Relaxed structures from a DFT study of these cases:
- C on Ga's site with added H near the interface of Al2O3 on GaN(0001)
- C on Ga's site near the interface of Al2O3 on GaN(0001)

They can include metastable forms and reference structures, such as a clean host or a free molecule. Learned potentials proposed many of the starting structures, and made any amorphous part.

A periodic cell (Al52CGa74H4N75O79, charge -1), relaxed in r2SCAN:
285
Lattice="11.4785 0 0 -0.4415 11.47 0 -0.3313 -0.3754 23.6772" pbc="T T T"
N 7.866 5.499 0.032
N 0.795 10.094 0.023
N 8.745 2.462 0.098
N 2.532 4.006 0.082
N 10.957 4.791 0.103
N 4.756 6.264 0.147
N 6.967 8.556 0.138
N 6.543 0.181 0.211
N 0.341 1.697 0.169
N 1.692 7.067 0.233
N 3.912 9.37 0.171
N 10.05 7.835 0.281
N 9.151 10.889 0.271
Ga 5.163 1.488 0.668
Ga 2.163 2.196 0.695
Ga 7.361 3.741 0.668
Ga 4.318 4.476 0.746
Ga 2.551 10.631 0.727
Ga 8.302 0.74 0.835
Ga 10.48 3.018 0.752
Ga 1.226 5.248 0.783
Ga 9.584 6.007 0.79
Ga 6.559 6.753 0.758
Ga 3.493 7.576 0.795
Ga 0.349 8.363 0.815
Ga 5.675 9.837 0.805
Ga 10.966 11.348 0.77
Ga 8.688 9.084 0.873
N 5.198 1.462 2.653
N 2.122 2.218 2.658
N 10.51 2.991 2.703
N 7.405 3.748 2.666
N 4.319 4.506 2.704
N 1.237 5.275 2.721
N 9.623 6.031 2.739
N 6.542 6.8 2.714
N 3.457 7.576 2.728
N 0.369 8.348 2.747
N 5.661 9.876 2.738
N 2.557 10.642 2.683
N 10.962 11.4 2.708
N 8.292 0.716 2.758
N 8.732 9.107 2.794
Ga 3.444 0.957 3.329
Ga 0.364 1.72 3.345
Ga 5.651 3.235 3.332
Ga 3.882 9.373 3.349
Ga 6.516 0.203 3.358
Ga 8.737 2.506 3.362
Ga 2.56 3.993 3.351
Ga 10.954 4.765 3.373
Ga 7.851 5.518 3.352
Ga 4.777 6.288 3.351
Ga 1.694 7.054 3.362
Ga 10.072 7.82 3.37
Ga 6.958 8.583 3.383
Ga 0.809 10.141 3.365
Ga 9.189 10.911 3.365
N 6.529 0.207 5.305
N 3.442 0.973 5.279
N 0.362 1.729 5.297
N 8.753 2.502 5.317
N 5.66 3.255 5.29
N 2.556 4.008 5.303
N 10.956 4.774 5.322
N 7.868 5.546 5.304
N 4.785 6.309 5.298
N 1.699 7.052 5.294
N 10.083 7.841 5.323
N 6.967 8.608 5.321
N 3.884 9.38 5.289
N 0.807 10.155 5.295
N 9.194 10.925 5.303
Ga 5.198 1.477 5.945
Ga 4.324 4.527 5.932
Ga 9.632 6.046 5.944
Ga 3.457 7.59 5.938
Ga 0.41 8.36 5.905
Ga 8.741 9.143 5.902
Ga 2.571 10.663 5.947
Ga -0.075 -0.05 5.964
Ga 8.299 0.714 5.951
Ga 2.12 2.23 5.974
Ga 10.526 2.991 5.98
Ga 7.422 3.77 5.955
Ga 1.242 5.284 5.983
Ga 6.548 6.819 5.955
Ga 5.641 9.894 5.951
N 0.444 8.371 7.824
N 8.757 9.164 7.848
N -0.077 -0.051 7.9
N 8.3 0.71 7.902
N 5.192 1.491 7.885
N 2.113 2.232 7.927
N 10.53 2.993 7.937
N 7.438 3.793 7.905
N 4.321 4.548 7.872
N 1.223 5.28 7.93
N 9.645 6.089 7.916
N 6.577 6.844 7.902
N 3.466 7.604 7.863
N 5.653 9.908 7.898
N 2.583 10.673 7.871
Ga 10.14 7.921 8.282
Ga 6.517 0.235 8.541
Ga 8.752 2.491 8.533
Ga 5.646 3.275 8.5
Ga 4.784 6.339 8.507
Ga 7.002 8.65 8.501
Ga 3.867 9.385 8.53
Ga 3.434 0.959 8.593
Ga 0.37 1.694 8.629
Ga 2.571 4.016 8.571
Ga 10.935 4.788 8.596
Ga 7.888 5.576 8.581
Ga 1.714 7.082 8.607
Ga 0.833 10.144 8.588
Ga 9.212 10.927 8.555
C 10.382 8.114 10.271
N 5.639 3.285 10.421
N 4.851 6.348 10.421
N 7.014 8.692 10.447
N 0.837 10.182 10.441
N 6.49 0.268 10.488
N 3.426 0.952 10.541
N 8.741 2.487 10.474
N 2.607 3.973 10.53
N 1.82 6.947 10.466
N 3.858 9.384 10.469
N 9.221 10.956 10.515
N 0.362 1.663 10.62
N 10.899 4.706 10.571
N 7.877 5.551 10.555
Ga 1.252 5.291 11.039
Ga 5.591 9.946 11.037
Ga 10.5 2.897 11.141
Ga 7.374 3.73 11.053
Ga 4.373 4.595 11.062
Ga 6.549 6.879 11.097
Ga 3.448 7.587 11.086
Ga 8.258 0.739 11.162
Ga 5.144 1.55 11.161
Ga 2.138 2.227 11.224
N 10.391 7.429 11.211
Ga 2.492 10.603 11.183
Ga -0.436 11.254 11.248
Ga 8.578 9.371 11.263
Ga 9.534 5.701 11.523
H 8.291 0.598 12.692
O 4.846 1.95 12.934
O 7.323 3.397 12.885
O 4.766 4.778 12.916
O 1.028 5.069 12.868
O 6.662 7.394 12.851
O 3.925 7.488 12.885
O 9.093 8.954 12.949
O 5.396 9.964 12.87
O 1.82 2.502 13.084
O 10.35 3.035 13.079
O -0.212 10.792 13.083
O 2.591 10.904 13.091
O 8.969 6.003 13.26
Al 5.601 3.324 13.745
Al 8.202 7.642 13.745
O 0.181 7.886 13.728
Al 0.458 3.623 13.822
Al 5.331 8.337 13.806
Al 8.704 2.895 13.911
Al 4.013 6.055 13.931
Al 4.197 10.829 13.894
Al 0.809 6.372 14.048
Al 10.696 9.311 14.029
Al 1.606 -0.172 14.296
Al 2.794 2.504 14.586
O 8.622 1.297 14.733
O 2.439 6.135 14.809
O -0.345 5.166 14.875
O 6.957 8.595 14.895
O 4.25 9.377 14.95
O 5.476 0.432 15.004
O 4.115 3.642 15.021
Al 9.271 5.667 15.045
O 0.341 0.939 15.074
O 5.101 6.831 15.055
O 6.617 2.936 15.234
O 9.409 7.513 15.201
O 9.476 10.214 15.215
O 2.967 0.863 15.267
O 8.942 3.934 15.274
Al 10.12 0.488 15.352
O 1.327 3.231 15.432
O 0.784 9.919 15.353
Al 6.983 1.125 15.567
O 7.462 5.847 15.805
Al 7.989 9.596 15.958
Al 6.484 7.289 16.158
Al 7.415 4.131 16.371
Al 4.448 0.833 16.485
Al 2.397 6.452 16.546
O 7.255 11.064 16.532
Al 0.591 1.943 16.631
Al -0.167 4.957 16.646
Al 4.028 9.124 16.634
Al 4.338 3.958 16.757
O 2.525 8.197 16.844
O 10.309 1.318 16.888
Al 0.984 9.2 16.9
O 9.73 5.76 17.018
O 0.764 6.322 17.021
Al 9.57 7.556 17.059
O 6.12 1.391 17.193
O 7.935 8.285 17.172
O 3.807 2.366 17.306
O 5.903 4.443 17.445
O 5.275 8.019 17.353
O 10.786 8.828 17.422
O 3.929 10.726 17.435
O 3.261 5.216 17.466
O -0.122 3.457 17.552
O 8.482 3.752 17.84
Al 9.581 2.411 18.038
Al 7.142 0.335 18.054
O 1.482 1.37 18.112
O 1.561 9.861 18.512
Al 9.053 5.299 18.723
O 8.474 1.148 18.769
Al 3.305 2.316 18.991
O 9.692 7.193 19.024
Al 5.051 7.656 19.07
Al 10.27 9.266 19.101
Al 1.514 -0.021 19.22
O 5.889 10.752 19.216
O 2.112 3.657 19.347
Al 5.882 4.615 19.254
Al 4.068 10.635 19.332
O -0.638 10.982 19.311
Al 0.292 3.413 19.416
Al 2.915 5.302 19.383
O 3.733 8.794 19.437
O 8.682 10.089 19.356
O 10.549 2.141 19.549
O 10.697 4.913 19.509
O 4.641 5.996 19.477
O 1.679 6.629 19.503
O 3.386 0.598 19.6
Al 9.842 0.452 19.678
O 4.792 3.25 19.71
O 7.53 5.196 19.729
Al 1.931 8.433 19.659
Al -0.19 6.639 19.808
Al 7.104 9.651 19.834
O 6.488 8.061 19.933
O 0.107 8.483 20.08
O 1.566 -0.271 21.143
O 0.535 3.58 21.331
O 3.035 5.111 21.311
O 3.974 10.62 21.313
O 9.305 0.605 21.413
O 6.724 2.066 21.352
O 5.808 4.755 21.531
O 2.029 8.658 21.476
O 3.393 2.271 21.561
Al 5.234 2.921 21.573
O 8.957 3.845 21.58
O 10.794 6.315 21.561
O 7.226 9.745 21.611
Al 3.161 0.449 21.671
Al 7.605 5.124 21.657
O 8.023 6.915 21.726
O 4.825 7.639 21.743
O 10.02 9.256 21.739
Al 0.464 9.593 21.756
Al 8.347 2.119 21.885
Al 2.231 3.625 21.879
Al 10.606 4.513 21.888
Al 6.627 8.059 21.877
Al 4.475 5.888 21.956
Al 3.663 9.003 21.994
Al 9.633 7.519 22.131
Al 8.746 10.459 22.132
H -0.006 1.31 22.824
H 6.243 -0.216 22.867
H 1.353 6.718 22.89
N 3.097 0.513 23.644
N 5.262 2.868 23.646

A periodic cell (Al52CGa74H4N75O79, charge -1), relaxed in r2SCAN:
285
Lattice="11.4785 0 0 -0.4415 11.47 0 -0.3313 -0.3754 23.6772" pbc="T T T"
N 7.866 5.49 0.034
N 0.794 10.086 0.031
N 8.743 2.448 0.104
N 2.53 3.995 0.085
N 10.956 4.78 0.107
N 4.757 6.257 0.148
N 6.969 8.549 0.142
N 6.544 0.168 0.227
N 0.339 1.679 0.181
N 1.691 7.057 0.237
N 3.911 9.364 0.18
N 10.049 7.826 0.28
N 9.153 10.879 0.279
Ga 5.163 1.477 0.673
Ga 2.162 2.182 0.698
Ga 7.361 3.731 0.67
Ga 4.32 4.465 0.741
Ga 2.547 10.62 0.739
Ga 8.305 0.727 0.849
Ga 10.479 3.003 0.755
Ga 1.225 5.237 0.787
Ga 9.582 5.998 0.792
Ga 6.561 6.745 0.761
Ga 3.493 7.567 0.799
Ga 0.347 8.352 0.819
Ga 5.676 9.823 0.818
Ga 10.966 11.331 0.791
Ga 8.69 9.073 0.881
N 5.196 1.442 2.663
N 2.122 2.193 2.663
N 10.511 2.967 2.707
N 7.407 3.73 2.671
N 4.324 4.488 2.698
N 1.237 5.257 2.725
N 9.622 6.017 2.74
N 6.545 6.789 2.721
N 3.455 7.562 2.734
N 2.55 10.621 2.702
N 10.962 11.372 2.735
N 8.297 0.692 2.776
N 0.366 8.33 2.753
N 8.736 9.089 2.804
N 5.664 9.856 2.755
Ga 3.443 0.934 3.343
Ga 5.652 3.216 3.335
Ga 2.566 3.97 3.34
Ga 4.779 6.27 3.346
Ga 6.517 0.185 3.371
Ga 0.364 1.697 3.355
Ga 8.738 2.486 3.369
Ga 10.947 4.747 3.37
Ga 7.853 5.502 3.359
Ga 1.69 7.04 3.366
Ga 10.075 7.802 3.386
Ga 6.969 8.568 3.406
Ga 3.883 9.357 3.361
Ga 0.807 10.109 3.398
Ga 9.189 10.884 3.397
N 6.53 0.185 5.321
N 3.439 0.938 5.301
N 0.363 1.696 5.312
N 8.753 2.475 5.325
N 5.662 3.228 5.295
N 2.57 3.972 5.286
N 10.944 4.748 5.314
N 7.869 5.527 5.312
N 4.786 6.287 5.292
N 1.695 7.029 5.299
N 10.092 7.814 5.335
N 6.988 8.592 5.35
N 3.886 9.363 5.307
N 0.801 10.101 5.342
N 9.198 10.887 5.345
Ga 4.328 4.506 5.929
Ga 1.244 5.244 5.936
Ga 3.455 7.564 5.928
Ga -0.07 -0.082 5.986
Ga 8.3 0.689 5.965
Ga 5.198 1.455 5.957
Ga 2.122 2.208 5.977
Ga 10.524 2.968 5.979
Ga 7.423 3.75 5.957
Ga 9.634 6.034 5.967
Ga 6.545 6.799 5.958
Ga 0.394 8.295 5.979
Ga 8.773 9.094 5.977
Ga 5.65 9.87 5.966
Ga 2.564 10.63 5.97
N 3.476 7.581 7.848
N -0.054 -0.093 7.943
N 8.303 0.689 7.917
N 5.183 1.469 7.905
N 2.115 2.204 7.935
N 10.53 2.957 7.94
N 7.434 3.772 7.906
N 4.325 4.53 7.87
N 1.227 5.199 7.854
N 9.644 6.06 7.925
N 6.567 6.829 7.9
N 0.448 8.26 7.923
N 8.811 9.102 7.932
N 5.654 9.889 7.915
N 2.549 10.635 7.923
Ga 8.748 2.478 8.546
Ga 5.648 3.263 8.511
Ga 4.784 6.325 8.508
Ga 7.015 8.627 8.521
Ga 3.872 9.352 8.533
Ga 6.518 0.217 8.557
Ga 3.425 0.939 8.599
Ga 0.371 1.68 8.629
Ga 2.574 3.994 8.562
Ga 10.944 4.765 8.559
Ga 7.881 5.565 8.569
Ga 10.167 7.826 8.563
Ga 0.803 10.047 8.552
Ga 9.208 10.905 8.577
Ga 1.786 6.926 8.653
N 5.647 3.307 10.433
N 4.758 6.396 10.43
N 6.479 0.273 10.501
N 8.749 2.513 10.48
N 2.576 4.048 10.523
N 10.903 4.814 10.527
N 7.889 5.636 10.53
N 7.055 8.698 10.454
N 3.833 9.401 10.475
N 0.663 9.863 10.541
N 9.204 10.96 10.525
N 3.351 0.927 10.557
N 0.359 1.652 10.63
N 10.381 7.992 10.562
Ga 1.221 5.518 10.943
C 0.288 8.467 10.896
Ga 5.638 9.932 11.047
Ga 10.499 2.993 11.13
Ga 7.416 3.802 11.058
Ga 4.361 4.614 11.062
Ga 6.509 6.913 11.086
Ga 3.305 7.644 11.095
Ga 8.839 9.184 11.11
Ga 8.264 0.734 11.171
Ga 5.134 1.553 11.161
Ga 2.119 2.294 11.231
Ga 2.486 10.585 11.222
Ga -0.089 -0.173 11.298
Ga 9.652 6.113 11.307
N 1.181 7.634 11.294
H 8.293 0.675 12.705
O 1.06 5.138 12.803
O 6.618 7.409 12.849
O 4.838 1.96 12.928
O 7.325 3.43 12.88
O 4.767 4.792 12.907
O 3.861 7.48 12.871
O 9.107 9.007 12.929
O 5.344 9.97 12.861
O 1.828 2.554 13.08
O 10.38 3.061 13.056
O 9.065 6.164 13.117
O -0.208 10.8 13.084
O 2.56 10.903 13.091
Al 5.606 3.342 13.731
Al 8.178 7.716 13.694
Al 0.475 3.694 13.785
Al 5.287 8.349 13.798
Al 8.729 2.917 13.869
Al 3.994 6.052 13.928
O 0.173 7.936 13.859
Al 4.179 10.853 13.901
Al 0.828 6.414 14.016
Al 10.628 9.325 14.046
Al 1.592 -0.141 14.32
Al 2.786 2.544 14.591
O 8.628 1.346 14.746
O -0.333 5.206 14.831
O 2.428 6.135 14.817
Al 9.287 5.732 14.926
O 6.929 8.64 14.876
O 4.211 9.396 14.945
O 5.48 0.449 15.001
O 4.113 3.679 15.01
O 5.073 6.863 15.037
O 0.323 0.979 15.059
O 2.971 0.891 15.242
O 6.608 2.962 15.232
O 8.944 4.005 15.195
O 9.375 7.563 15.176
O 9.46 10.246 15.221
Al 10.11 0.517 15.363
O 1.316 3.267 15.42
O 0.798 9.992 15.402
Al 6.982 1.161 15.57
O 7.45 5.885 15.722
Al 7.966 9.62 15.951
Al 6.472 7.314 16.125
Al 7.433 4.182 16.321
Al 4.449 0.846 16.481
O 7.255 11.098 16.531
Al 0.582 1.968 16.624
Al -0.197 4.968 16.612
Al 2.375 6.448 16.554
Al 4.005 9.129 16.63
Al 4.352 3.979 16.748
O 2.506 8.195 16.849
O 10.312 1.318 16.905
Al 0.977 9.213 16.909
O 9.71 5.785 16.986
O 0.752 6.3 17.05
Al 9.551 7.573 17.035
O 6.11 1.409 17.195
O 7.915 8.302 17.157
O 3.804 2.386 17.284
O 5.264 8.03 17.339
O 5.918 4.482 17.424
O 10.776 8.833 17.415
O 3.92 10.737 17.428
O -0.141 3.47 17.533
O 3.268 5.227 17.466
O 8.487 3.767 17.792
Al 9.575 2.425 18.037
Al 7.134 0.354 18.058
O 1.487 1.386 18.104
O 1.56 9.867 18.522
Al 9.052 5.316 18.699
O 8.466 1.168 18.778
Al 3.288 2.321 18.965
O 9.681 7.2 19.015
Al 5.05 7.662 19.057
Al 10.263 9.268 19.095
Al 1.51 -0.011 19.217
Al 5.884 4.621 19.236
O 5.883 10.762 19.213
O 2.106 3.665 19.337
Al 4.061 10.64 19.327
O -0.641 10.989 19.306
Al 0.287 3.429 19.405
Al 2.918 5.306 19.382
O 3.731 8.799 19.433
O 8.676 10.098 19.352
O 10.549 2.152 19.544
O 10.687 4.92 19.492
O 4.645 6.003 19.478
O 1.682 6.633 19.511
O 3.38 0.607 19.595
Al 9.84 0.461 19.674
O 4.787 3.257 19.693
O 7.535 5.186 19.719
Al 1.929 8.435 19.661
Al -0.195 6.641 19.795
Al 7.098 9.661 19.834
O 6.482 8.07 19.929
O 0.101 8.484 20.075
O 1.56 -0.266 21.146
O 6.722 2.064 21.348
O 0.534 3.59 21.325
O 3.038 5.107 21.311
O 3.968 10.621 21.312
O 9.307 0.604 21.414
O 5.809 4.751 21.53
O 2.026 8.662 21.478
O 3.395 2.271 21.565
Al 5.231 2.92 21.562
O 8.956 3.838 21.584
Al 7.605 5.119 21.65
O 10.789 6.31 21.554
O 7.226 9.746 21.613
Al 3.158 0.449 21.673
O 8.018 6.911 21.724
O 4.823 7.641 21.748
O 10.02 9.254 21.743
Al 0.46 9.594 21.759
Al 8.343 2.113 21.888
Al 2.229 3.624 21.879
Al 10.604 4.51 21.892
Al 6.626 8.059 21.877
Al 4.478 5.887 21.954
Al 3.66 9.005 22
Al 9.631 7.514 22.129
Al 8.747 10.458 22.137
H -0.01 1.281 22.837
H 6.248 -0.231 22.882
H 1.352 6.708 22.894
N 5.264 2.855 23.648
N 3.097 0.502 23.65

A periodic cell (Al52CGa74H4N75O79, charge +1), relaxed in HSE06:
285
Lattice="11.4785 0 0 -0.4415 11.47 0 -0.3313 -0.3754 23.6772" pbc="T T T"
N 7.859 5.5 0.049
N 0.793 10.094 0.043
N 8.74 2.461 0.12
N 2.526 4.007 0.087
N 10.953 4.789 0.127
N 6.539 0.178 0.24
N 0.337 1.695 0.198
N 4.749 6.268 0.168
N 6.96 8.558 0.155
N 3.905 9.37 0.186
N 1.684 7.067 0.258
N 10.044 7.835 0.294
N 9.152 10.893 0.283
Ga 5.159 1.489 0.675
Ga 2.16 2.198 0.701
Ga 7.354 3.742 0.673
Ga 4.311 4.475 0.75
Ga 2.547 10.633 0.735
Ga 8.3 0.737 0.85
Ga 10.474 3.015 0.768
Ga 1.224 5.246 0.794
Ga 9.575 6.006 0.795
Ga 6.554 6.755 0.767
Ga 3.486 7.579 0.808
Ga 0.341 8.363 0.825
Ga 5.668 9.834 0.821
Ga 10.963 11.345 0.788
Ga 8.682 9.089 0.875
N 5.189 1.456 2.673
N 2.116 2.213 2.678
N 10.504 2.985 2.727
N 7.398 3.741 2.683
N 4.31 4.502 2.72
N 1.229 5.27 2.743
N 6.534 6.798 2.735
N 2.549 10.637 2.707
N 10.953 11.391 2.737
N 8.29 0.705 2.783
N 9.613 6.022 2.752
N 3.446 7.576 2.753
N 0.357 8.343 2.769
N 8.722 9.105 2.804
N 5.652 9.868 2.765
Ga 3.437 0.951 3.338
Ga 5.643 3.229 3.333
Ga 6.51 0.199 3.364
Ga 0.357 1.713 3.351
Ga 8.728 2.498 3.367
Ga 2.553 3.987 3.354
Ga 10.943 4.761 3.378
Ga 7.842 5.51 3.356
Ga 4.768 6.284 3.351
Ga 1.683 7.05 3.366
Ga 10.054 7.812 3.362
Ga 6.957 8.579 3.397
Ga 3.875 9.371 3.36
Ga 0.802 10.134 3.373
Ga 9.181 10.898 3.385
N 6.521 0.199 5.323
N 3.43 0.958 5.309
N 0.354 1.714 5.32
N 8.744 2.489 5.333
N 5.648 3.243 5.305
N 2.545 4 5.323
N 10.946 4.765 5.344
N 7.854 5.534 5.32
N 4.767 6.306 5.316
N 1.681 7.049 5.322
N 10.059 7.82 5.321
N 3.876 9.374 5.324
N 0.796 10.136 5.325
N 9.189 10.899 5.344
N 6.972 8.602 5.351
Ga 4.319 4.517 5.927
Ga 9.615 6.039 5.95
Ga 3.445 7.584 5.928
Ga 0.353 8.339 5.881
Ga 8.75 9.109 5.949
Ga -0.084 -0.061 5.964
Ga 8.291 0.701 5.954
Ga 5.192 1.468 5.951
Ga 2.11 2.222 5.975
Ga 10.512 2.978 5.975
Ga 7.411 3.756 5.953
Ga 1.229 5.272 5.964
Ga 6.535 6.81 5.95
Ga 5.645 9.887 5.953
Ga 2.558 10.651 5.952
N 0.364 8.339 7.823
N -0.061 -0.077 7.941
N 8.301 0.691 7.914
N 5.176 1.473 7.907
N 2.102 2.235 7.947
N 10.529 2.97 7.946
N 7.424 3.771 7.912
N 4.311 4.54 7.879
N 9.624 6.056 7.928
N 6.543 6.834 7.905
N 3.429 7.6 7.901
N 8.788 9.109 7.922
N 5.65 9.896 7.911
N 2.543 10.65 7.925
N 1.215 5.292 7.961
Ga 8.741 2.477 8.539
Ga 5.638 3.264 8.506
Ga 4.768 6.323 8.498
Ga 1.666 7.094 8.451
Ga 10.118 7.828 8.476
Ga 6.998 8.631 8.512
Ga 3.884 9.387 8.53
Ga 0.795 10.083 8.484
Ga 6.518 0.225 8.552
Ga 3.421 0.961 8.588
Ga 0.362 1.689 8.63
Ga 2.571 4.018 8.559
Ga 10.908 4.762 8.578
Ga 7.855 5.561 8.564
Ga 9.201 10.908 8.559
N 5.626 3.301 10.431
N 4.73 6.384 10.426
N 7.082 8.679 10.446
N 6.491 0.269 10.5
N 3.349 0.922 10.548
N 8.744 2.483 10.475
N 2.553 4.09 10.524
N 7.874 5.612 10.529
N 10.528 7.903 10.522
N 3.885 9.407 10.471
N 0.737 9.662 10.532
N 9.238 10.913 10.503
N 0.365 1.596 10.629
N 10.873 4.746 10.551
N 1.422 7.325 10.556
C 0.387 8.303 10.63
Ga 1.149 5.338 11.045
Ga 7.404 3.765 11.058
Ga 4.365 4.6 11.093
Ga 6.516 6.905 11.084
Ga 3.442 7.673 11.118
Ga 8.876 9.149 11.092
Ga 5.688 9.938 11.071
Ga 8.282 0.704 11.165
Ga 5.142 1.542 11.164
Ga 2.112 2.269 11.231
Ga 10.483 2.91 11.161
Ga 2.552 10.572 11.225
Ga 9.623 6.017 11.342
Ga -0.515 11.222 11.302
H 8.346 0.615 12.699
O 6.611 7.407 12.837
O 4.806 1.963 12.917
O 7.318 3.392 12.867
O 4.767 4.792 12.924
O 1.07 5.108 12.854
O 3.853 7.502 12.89
O 9.14 8.926 12.879
O 5.339 9.976 12.869
O -0.174 10.73 13.049
O 1.835 2.535 13.058
O 10.384 3.031 13.071
O 9.053 6.127 13.127
O 2.572 10.846 13.073
O 0.215 7.85 13.521
Al 8.18 7.688 13.69
Al 5.6 3.315 13.751
Al 0.481 3.646 13.824
Al 5.314 8.371 13.824
Al 8.71 2.907 13.893
Al 4.02 6.069 13.94
Al 4.174 10.867 13.935
Al 10.677 9.205 14.041
Al 0.835 6.388 14.068
Al 1.154 11.218 14.323
Al 2.815 2.455 14.563
O 8.65 1.321 14.723
O 2.458 6.135 14.816
O -0.313 5.169 14.851
O 6.971 8.631 14.853
O 5.518 0.463 14.993
O 4.129 3.606 15.01
Al 9.307 5.726 14.953
O 5.102 6.881 15.035
O 4.247 9.408 14.969
O 0.378 0.865 15.101
O 9.493 7.578 15.14
O 3.021 0.786 15.199
O 6.653 2.957 15.215
O 8.952 4.007 15.195
O 9.475 10.227 15.164
O 0.752 9.79 15.307
Al 10.133 0.491 15.353
O 1.347 3.178 15.393
Al 7.021 1.151 15.572
O 7.487 5.907 15.698
Al 8.002 9.621 15.928
Al 6.505 7.326 16.134
Al 7.445 4.193 16.317
Al 4.496 0.831 16.492
O 7.29 11.089 16.524
Al 0.603 1.958 16.633
Al -0.186 5.01 16.648
Al 2.41 6.462 16.554
Al 4.345 3.949 16.749
Al 4.044 9.136 16.658
O 2.551 8.202 16.849
O 10.32 1.383 16.851
O 0.74 6.415 16.911
Al 0.977 9.152 16.903
O 9.714 5.797 16.974
Al 9.582 7.582 17.046
O 7.944 8.288 17.111
O 6.149 1.401 17.185
O 3.815 2.351 17.286
O 5.298 8.03 17.348
O 5.917 4.482 17.397
O 10.766 8.866 17.426
O 3.953 10.74 17.445
O -0.068 3.503 17.528
O 3.243 5.198 17.453
O 8.502 3.787 17.786
Al 9.577 2.435 18.028
Al 7.161 0.339 18.054
O 1.498 1.376 18.105
O 1.549 9.855 18.497
Al 9.053 5.326 18.708
O 8.492 1.165 18.755
Al 3.294 2.314 18.973
O 9.686 7.197 19.001
Al 5.059 7.671 19.07
Al 10.273 9.296 19.108
Al 1.522 -0.021 19.215
Al 5.883 4.628 19.22
O 5.901 10.773 19.223
Al 4.079 10.646 19.347
O -0.637 11.008 19.315
Al 0.296 3.446 19.407
O 2.118 3.659 19.361
Al 2.923 5.305 19.39
O 4.644 6.007 19.449
O 3.734 8.807 19.429
O 8.682 10.105 19.372
O 10.555 2.173 19.524
O 10.701 4.94 19.464
O 1.669 6.633 19.468
O 3.384 0.601 19.602
Al 9.85 0.483 19.687
O 4.79 3.269 19.685
O 7.53 5.189 19.717
Al 1.93 8.437 19.658
Al -0.205 6.653 19.812
O 6.483 8.089 19.945
Al 7.106 9.676 19.863
O 0.1 8.488 20.08
O 1.572 -0.277 21.145
O 0.53 3.613 21.327
O 3.039 5.125 21.311
O 3.97 10.621 21.32
O 9.306 0.622 21.419
O 6.723 2.092 21.364
O 5.801 4.766 21.54
O 2.026 8.652 21.475
O 3.401 2.279 21.565
Al 5.23 2.939 21.564
O 8.957 3.853 21.596
O 10.774 6.312 21.558
O 7.233 9.752 21.635
Al 3.16 0.453 21.674
Al 7.598 5.125 21.653
O 8.013 6.916 21.735
O 4.821 7.642 21.753
O 10.026 9.259 21.755
Al 0.467 9.595 21.765
Al 8.34 2.13 21.904
Al 2.231 3.634 21.871
Al 10.601 4.517 21.916
Al 6.623 8.065 21.888
Al 4.475 5.894 21.976
Al 3.656 9.005 22.002
Al 9.623 7.522 22.14
Al 8.755 10.469 22.138
H 6.243 -0.225 22.898
H -0.015 1.304 22.856
H 1.348 6.719 22.917
N 3.093 0.516 23.658
N 5.258 2.869 23.666
